DFT results

HSE06 predicts that neutral antisite Bi on the In sublattice (site 3 of 3) in AuInBi intermetallic (P3m1, No. 156) (36-atom host supercell) has a near-Fermi-level density of states (DOS, window half-width ≈ 0.4 eV) of 0.349 states/eV per atom.
HSE06 predicts that a neutral Ir vacancy in Sc5Ir3 (P63/mcm) (32-atom cell) has a near-Fermi-level density of states (DOS, window half-width ≈ 0.4 eV) of 0.638 states/eV per atom.
PBEsol predicts that Ca2Ni3As4 (P4mm) has a near-Fermi-level density of states (DOS, window half-width ≈ 0.4 eV) of 0.551 states/eV per atom.
HSE06 predicts that L12 TbTl3 (remark: not the ground state) has a near-Fermi-level density of states (DOS, window half-width ≈ 0.4 eV) of 1.184 states/eV per atom, a spin polarization ratio near the Fermi energy of -67.91 % and a max. atomic spin moment ms of 6.103 μB.